Calculated properties

With GFN1-xTB (tight binding), we obtain for SnPbGe₂Si₁₆ (#6) an alloy formation enthalpy from the R3m parent compounds SnGeSi₈ and PbGeSi₈ of 3.094 meV per atom.